Calculated properties

With HSE06 ΔSCF on r2SCAN+rVV10 geometries, we obtain for an O atom (bonded to C and Ta; accepting 2 H bonds from O; one of 5 alike) of intact adsorbed Ta(OEt)5 on hydroxylated (0001) surface of α-Al$_{2}$O$_{3}$ with a bridging OH density of 15.3 nm⁻² (adsorption density 0.73 nm⁻²) (remark: not checked against measurements) a core-level O 1s binding-energy shift (relative to O bonded to C and Ta in gaseous Ta(OEt)5) of -1.02 eV.